cubic V6NiAu (space group Pm-3) / DFT-r2SCAN / absorption of a small sphere in water (400 to 700 nm) 11 μm²/μm³ / absorption of a small sphere in water (700 to 1350 nm) 2.8 μm²/μm³
orthorhombic Y5NbRu6 (space group Immm) / DFT-r2SCAN / absorption of a small sphere in water (400 to 700 nm) 14 μm²/μm³ / absorption of a small sphere in water (700 to 1350 nm) 7.4 μm²/μm³
rhombohedral YRh3Si7 (space group R-3c) / DFT-r2SCAN / absorption of a small sphere in water (400 to 700 nm) 7.6 μm²/μm³ / absorption of a small sphere in water (700 to 1350 nm) 2.6 μm²/μm³
Mo2GaC MAX phase / DFT-r2SCAN / absorption of a small sphere in water (400 to 700 nm) 13 μm²/μm³ / absorption of a small sphere in water (700 to 1350 nm) 4.4 μm²/μm³
tetragonal LaSc (space group P4/mmm) / DFT-r2SCAN / absorption of a small sphere in water (400 to 700 nm) 16 μm²/μm³ / absorption of a small sphere in water (700 to 1350 nm) 4.9 μm²/μm³
Y6InSe5 (space group C2/m) / r2SCAN+rVV10 / absorption of a small sphere in water (400 to 700 nm) 27 μm²/μm³ / absorption of a small sphere in water (700 to 1350 nm) 12 μm²/μm³
tetragonal Ba2Au2In (space group P4/mbm) / DFT-r2SCAN / absorption of a small sphere in water (400 to 700 nm) 30 μm²/μm³ / absorption of a small sphere in water (700 to 1350 nm) 9.0 μm²/μm³
orthorhombic La4P3F (space group Cmmm) / r2SCAN+rVV10 / absorption of a small sphere in water (400 to 700 nm) 11 μm²/μm³ / absorption of a small sphere in water (700 to 1350 nm) 19 μm²/μm³
monoclinic LaAu11Sn (space group C2/m) / DFT-r2SCAN / absorption of a small sphere in water (400 to 700 nm) 22 μm²/μm³ / absorption of a small sphere in water (700 to 1350 nm) 3.5 μm²/μm³
orthorhombic Hf5Ga6 (space group Cmmm) / DFT-r2SCAN / absorption of a small sphere in water (400 to 700 nm) 14 μm²/μm³ / absorption of a small sphere in water (700 to 1350 nm) 6.0 μm²/μm³
La2Ni2Ge2C (space group C2/m) / DFT-r2SCAN / absorption of a small sphere in water (400 to 700 nm) 18 μm²/μm³ / absorption of a small sphere in water (700 to 1350 nm) 6.7 μm²/μm³
tetragonal MgPt5P (space group P4/mmm) / DFT-r2SCAN / absorption of a small sphere in water (400 to 700 nm) 11 μm²/μm³ / absorption of a small sphere in water (700 to 1350 nm) 3.3 μm²/μm³
hexagonal ScZnGa (space group P63mc) / DFT-r2SCAN / absorption of a small sphere in water (400 to 700 nm) 15 μm²/μm³ / absorption of a small sphere in water (700 to 1350 nm) 2.9 μm²/μm³
cubic Mo2Ru6B (space group Fm-3m) / DFT-r2SCAN / absorption of a small sphere in water (400 to 700 nm) 7.4 μm²/μm³ / absorption of a small sphere in water (700 to 1350 nm) 2.0 μm²/μm³
tetragonal Ba2ScZn3Sn4 (space group P-4m2) / DFT-r2SCAN / absorption of a small sphere in water (400 to 700 nm) 14 μm²/μm³ / absorption of a small sphere in water (700 to 1350 nm) 6.3 μm²/μm³
rhombohedral Hf2BTe (space group R-3m) / DFT-r2SCAN / absorption of a small sphere in water (400 to 700 nm) 13 μm²/μm³ / absorption of a small sphere in water (700 to 1350 nm) 8.0 μm²/μm³